Simulation summary

## cubic Co₃Ni (space group Pm-3m, no. 221), at 8 GPa
RPA@PBEsol results
remark: doubtful: it includes the strain energy of another functional's geometry
enthalpy relative to the P-6m2 phase: -0.300 meV per atom